Crystal & Symmetry & Method & Remark & Magnetic moment per atom [μB/atom] \\
\hline
TlIF6 & R-3m & r²SCAN & - & 0.00 \\
O$_{6}$SiTeTl$_{2}$ & P$\bar{3}$1c & r2SCAN+rVV10 & - & 0.00 \\
AsKNi & P6$_{3}$/mmc & r2SCAN+rVV10 & - & 0.00 \\
CdInV2O6 & Pmn21 & r²SCAN & - & 0.00 \\
Li7CuO5(O2)3 & Cm & PBE & - & 0.05 \\
CuTe$_{3}$Tl$_{4}$ & I4/mcm & r2SCAN+rVV10 & - & 0.00 \\
ScP3O9 & R32 & r²SCAN & - & 0.00 \\
CoK$_{3}$O$_{4}$ & Pmmm & r2SCAN+U & the magnetic order is undecided & 0.50 \\
sodium tetraiodoindate & F222 & PBE & - & 0.00 \\
Rb2WO4 & C2/m & r2SCAN+rVV10 & - & 0.00 \\
Ni3ZrS4 & Pm-3n & r²SCAN & the magnetic order is undecided & 0.00 \\
CoTa$_{3}$ & I$\bar{4}$2m & PBE & - & 0.00 \\
B$_{6}$Dy$_{2}$Ni & P4/mbm & PBE & 4f moments left out & 0.00 \\
CoMnSb$_{2}$ & P$\bar{3}$m1 & r2SCAN+rVV10 & - & 1.08 \\
NaSiBO4 & I-4 & r²SCAN & - & 0.00 \\
Br$_{4}$GeSr & P2/m & r2SCAN+rVV10 & - & 0.00 \\
Fe$_{2}$Se$_{4}$Sr & I$\bar{4}$ & r²SCAN & - & 0.00 \\
CaEuF$_{4}$ & I4$_{1}$/amd & r²SCAN & - & 1.17 \\
La$_{3}$MgO & Pm$\bar{3}$m & r²SCAN & - & 0.00 \\
YNi3Be & Pm-3m & r²SCAN & - & 0.09 \\
triclinic AlCsGe2S6 & P1 & PBE & - & 0.00 \\
BaS$_{3}$Sn & C222$_{1}$ & r2SCAN+rVV10 & - & 0.00 \\
Zr2MnIrSi2 & Pmn21 & r²SCAN & - & 0.00 \\
CuF$_{6}$Ni & R$\bar{3}$ & PBE & - & 0.12 \\